DFT-r2SCAN run on C54 titanium disilicide (Fddd, orthorhombic), In_{Ti} center, 1 in 12 finished: ΔE_sub = 4.5 eV
DFT-r2SCAN run on tetragonal AuAl (I4/mcm, tetragonal), Zn_{Al} center, 1 in 16 finished: ΔE_sub = 0.7 eV
DFT-PBEsol run on rhombohedral Mn5O8 (R-3m, rhombohedral), P_{O} center (3-fold site), 1 in 16 finished: ΔE_sub = 3.9 eV
DFT (LDA) run on trigonal ZrSnS2Te2 (P3m1, trigonal), Fe_{Sn} center (next to 6 Te), 1 in 8 (remark: doubtful: it includes the strain energy of another functional's geometry) finished: ΔE_sub = 0.3 eV
DFT-HSE06 run on triclinic Ge2Bi2Te5 (P1, triclinic), As_{Te} center (site 10 of 10), 1 in 20 (remark: doubtful: it includes the strain energy of another functional's geometry) finished: ΔE_sub = 0.9 eV
DFT-HSE06 run on tetragonal La2PdCu3Zn4 (P-4m2, tetragonal), Co_{Cu} center (5-fold site), 1 in 12 finished: ΔE_sub = 1.3 eV
r²SCAN+SOC run on hexagonal pentatitanium trisilicide (P63/mcm, hexagonal), Ag_{Ti} center (8-fold site), 1 in 30 (remark: doubtful: it includes the strain energy of another functional's geometry) finished: ΔE_sub = 2.6 eV
DFT-HSE06 run on Pt2BiTe3 (P-3m1), Sn substituting for Bi, 1 in 6 finished: ΔE_sub = -0.1 eV
DFT-r2SCAN run on monoclinic In5Al3PSb7 (Pm, monoclinic), Sn_{Sb} center (site 4 of 7), 1 in 14 finished: ΔE_sub = 1.0 eV
DFT-r2SCAN run on D022 NbAl3 (I4/mmm), Ni substituting for Al (site 1 of 2), 1 in 27 finished: ΔE_sub = 1.3 eV
DFT-r2SCAN run on D019 Ti3Sn, Ga_{Sn} center, 1 in 6 finished: ΔE_sub = 0.0 eV
DFT-HSE06 run on tetragonal MgCdSe2 (P-4m2, tetragonal), P_{Se} center, 1 in 16 finished: ΔE_sub = 2.9 eV
DFT-HSE06 run on tetragonal barium tungstate, Ni_{W} center, 1 in 8 finished: ΔE_sub = 11.4 eV
SOGGA run on trigonal La3RhAl3Sn2 (P31m, trigonal), Ge_{Sn} center, 1 in 6 (remark: doubtful: it includes the strain energy of another functional's geometry) finished: ΔE_sub = -0.2 eV
vdW-DF run on BaIr2Ga9 (P6/mmm), Pt substituting for Ir, 1 in 4 (remark: doubtful: it includes the strain energy of another functional's geometry) finished: ΔE_sub = 0.2 eV
DFT-r2SCAN run on A15 niobium-tin (Pm-3n, cubic), Bi_{Nb} center, 1 in 24 (remark: doubtful: it includes the strain energy of another functional's geometry) finished: ΔE_sub = 1.2 eV
rev-vdW-DF2 run on CaRhAl5 (P4/mmm), Cd substituting for Al (12-fold site), 1 in 20 (remark: doubtful: it includes the strain energy of another functional's geometry) finished: ΔE_sub = 0.3 eV
r²SCAN+D3(BJ)-ATM run on monoclinic Ca4O3F2 (C2/m, monoclinic), Cl_{O} center (6-fold site), 1 in 9 finished: ΔE_sub = 3.5 eV
DFT-PBEsol run on Pt2AgSe4 (I41/amd), Ir substituting for Pt, 1 in 8 finished: ΔE_sub = -0.2 eV
DFT-PBEsol run on monoclinic Y2Ir3Si5 (C2/c, monoclinic), Pb_{Si} center (site 1 of 3), 1 in 20 (remark: doubtful: two programs disagree under PBEsol) finished: ΔE_sub = 2.9 eV
DFT-HSE06 run on cubic TiTaWMo (F-43m, cubic), Mn_{Mo} center, 1 in 8 finished: ΔE_sub = 1.6 eV
r²SCAN+D3(BJ)-ATM run on B11 TiAg (P4/nmm), In substituting for Ti, 1 in 16 finished: ΔE_sub = 0.1 eV
DFT-HSE06 run on La9In3N2 (P-3m1), Sn substituting for In (site 2 of 2), 1 in 6 (remark: doubtful: it includes the strain energy of another functional's geometry) finished: ΔE_sub = -0.5 eV
AM05 run on orthorhombic La2CuZn4Ga3 (C222, orthorhombic), Li_{Zn} center (site 3 of 3), 1 in 12 (remark: doubtful: it includes the strain energy of another functional's geometry) finished: ΔE_sub = 0.6 eV
DFT-r2SCAN run on red lead (Pb3O4), Sb_{Pb} center (6-fold site), 1 in 12 (remark: doubtful) finished: ΔE_sub = -1.5 eV
MACE-MPA-0 (machine-learned potential) run on tetragonal Ni9Zn2Sb (P4/mmm, tetragonal), Pb_{Sb} center, 1 in 4 finished: ΔE_sub = 1.5 eV
SG4 run on tetragonal CZTSe (I-42m, tetragonal), Bi_{Se} center, 1 in 16 (remark: doubtful: it includes the strain energy of another functional's geometry) finished: ΔE_sub = 1.6 eV
rVV10 run on ε-InSe (P-6m2), Cd substituting for Se (site 1 of 2), 1 in 16 (remark: doubtful) finished: ΔE_sub = 2.0 eV
DFT-HSE06 run on TlCdZrF7 (Cmcm), In substituting for Cd, 1 in 4 finished: ΔE_sub = 1.2 eV
SOGGA run on tetragonal LaRu2Zn2C (P4/mmm, tetragonal), B_{C} center, 1 in 4 (remark: doubtful: it includes the strain energy of another functional's geometry) finished: ΔE_sub = -0.4 eV
PET-MAD-S 1.6 (machine-learned potential) run on La6Ge3I5 (P-1), Se substituting for I (site 2 of 3), 1 in 10 finished: ΔE_sub = 0.1 eV
DFT-HSE06 run on orthorhombic Ba5GaSi2 (Fmmm, orthorhombic), K_{Ba} center (13-fold site), 1 in 20 finished: ΔE_sub = 1.0 eV